Computed values

| Formula | System | Functional | Remark | Result |
|---|---|---|---|---|
| Sb-doped W(110) with 0.25 ML Sb substituted in the surface layer | - | r2SCAN+rVV10 | the added element's arrangement is assumed | WF 4.42 eV |
| a-ZrF4 | reaction Zr(CH3)2* + F* + CH4(g) → Zr(CH3)3* + HF(g) at a top Zr atom (originally bonded to 6 F), 1.39 nm² surface cell | RPBE//r2SCAN+rVV10 | not checked against measurements; one site of one small amorphous model | ligand-uptake reaction energy 3.18 eV |